CuRhO2 in P6_3/mmc was studied in DFT-r2SCAN (remark: without LO-TO splitting), where its highest Γ-point phonon frequency equals 699 cm⁻¹.